- first intermediate in the aqueous cleavage of the Sn-O bond of Sn(OH)3-OIn(OH)2(H2O) (a cluster model of an oxide of In, Ga, Zn or Sn, such as IGZO or ITO) by HF with H3O⁺, 3 further explicit waters, etchant at 1 mol/L, its parts already together, a path on which the metal first binds the new group; at this point: with the bond whole and a new group other than water on the metal: ωB97M-V/SMD//B3LYP-D4 Sn(central)–O(leaving) Wiberg index 0.39, IAO atomic charge at the Sn centre 1.98 e, IAO charge q(O) of the leaving atom -0.87 e, Wiberg bond order (WBO) of the new tin–fluorine bond 0.43
- first transition state in the aqueous cleavage of the Sn-O bond of Sn(CH3)2(OH)-OSn(OH)2CH3 (a cluster model of a tin-oxo resist) by H3PO4, 3 further explicit waters, etchant at 1 mol/L, a path on which the metal first binds the new group; at this point: Sn-O forms and Sn-O breaks: ωB97M-V/SMD//B3LYP-D4 Sn(central)–O(leaving) Wiberg index 0.40, IAO atomic charge at the Sn centre 1.72 e, IAO charge q(O) of the leaving atom -0.84 e, Wiberg bond order (WBO) of the forming tin–oxygen bond 0.14
- transition state 1 in the aqueous-phase Sn–O scission of the SnO2 model cluster Sn(OH)F2-OSn(OH)3 by HCl, 3 further explicit waters, etchant at 1 mol/L, its parts already together, a path on which the metal first binds the new group; at this point: Sn-Cl forms: ωB97M-V/SMD//B3LYP-D4 Sn(central)–O(leaving) Wiberg index 0.40, IAO atomic charge at the Sn centre 2.05 e, IAO charge q(O) of the leaving atom -0.85 e, Wiberg bond order (WBO) of the forming tin–chlorine bond 0.13